Calculated properties

[DFT (PBEsol)] diamond cubic Si, substitutional As, charge +1: As-Si bond length (4 nearest Si atoms) = 2.42 Å, harmonic arsenic–silicon stretch constant for the 4 closest silicon atoms = 6.2 eV/Å²